Q: What does transition-state theory on r²SCAN+rVV10 give for the reaction Cu(hfac)2 → Cu(hfac)* + hfac* (Cu(hfac)2 = bis(hexafluoroacetylacetonato)copper) on bare Cu(111) (1.48 nm² cell, gas at 10 Pa) (remark: this method missed its lab check on sticking probabilities; a lower, reacted state exists; the adsorbed molecule has a nearly broken bond; the product can fall back, so it assumes a further step that takes 1 s)?
A: The log10 of the net rate per site in s⁻¹ at 150 °C, for this reaction in the absence of competing ones is 2.0, the log10 of the net rate per site in s⁻¹ at 250 °C, for this reaction in the absence of competing ones is 1.4, the log10 of the net rate per site in s⁻¹ at 350 °C, for this reaction in the absence of competing ones is 1.0 and the log10 of the net rate per site in s⁻¹ at 450 °C, for this reaction in the absence of competing ones is 0.6.